Calculated properties

compound  case  theory  remark  passivation reaction energy (negative if exothermic) exchanging atoms with N2 molecules (Fermi level at mid-gap of amorphous InGaZnO4) [eV]  passivation reaction energy (negative if exothermic) from NH3, releasing 3/2 H2 (Fermi level at mid-gap of amorphous InGaZnO4) [eV]
an O vacancy with added N near the interface of amorphous SiO2 on amorphous InGaZnO4 (model 2)  0.5 Å into the amorphous SiO2 from interface 2  r2SCAN meta-GGA  one site in one model; includes a wider rearrangement of the stack; not checked against measurements  1.29  2.28